PBEsol run on Ag8Li (P-3m1, trigonal), under uniaxial strain of -1.5% in the [0001] direction finished: density of states within about 0.2 eV of the Fermi level = 0.270 states/eV per atom, energy relative to the unstrained cell = 1.556 meV/atom, uniaxial stress, positive in tension = -1.968 GPa
PBEsol run on AgCu4CoSn2 (Pmm2, orthorhombic), -1% (010) biaxial strain (remark: doubtful) finished: density of states within about 0.2 eV of the Fermi level = 0.560 states/eV per atom, spin polarisation near the Fermi level = -19.94 %, largest spin moment on one atom = 0.506 μB, energy relative to the unstrained cell = 1.829 meV/atom
rev-vdW-DF2 run on Ga2B2N3Sb (P3m1, trigonal), lattice parameters set to Ga2B2N3As values finished: density of states within about 0.2 eV of the Fermi level = 0.180 states/eV per atom
r²SCAN-L run on Ti4O5 (I4/m, tetragonal) finished: density of states within about 0.2 eV of the Fermi level = 0.458 states/eV per atom
r2SCAN run on α-Sr2VO4, -0.5% (100) biaxial strain finished: density of states within about 0.2 eV of the Fermi level = 0.287 states/eV per atom, spin polarisation near the Fermi level = 96.74 %, largest spin moment on one atom = 0.994 μB, energy relative to the unstrained cell = 0.709 meV/atom, mean in-plane stress, positive in tension = -1.426 GPa
N12 run on ScAl2BP4 (Imm2, orthorhombic) finished: density of states within about 0.2 eV of the Fermi level = 0.238 states/eV per atom
PBEsol run on BaSrZnLaTe4 (P2/m, monoclinic) finished: density of states within about 0.2 eV of the Fermi level = 0.546 states/eV per atom, shear modulus (Hill average) = 16.93 GPa, Young's modulus (Hill average) = 44.02 GPa, Poisson's ratio (Hill average) = 0.300, longitudinal speed of sound in a polycrystal = 3.197 km/s, transverse speed of sound in a polycrystal = 1.708 km/s
TM run on YAu2Al (Fm-3m, cubic) finished: density of states within about 0.2 eV of the Fermi level = 0.416 states/eV per atom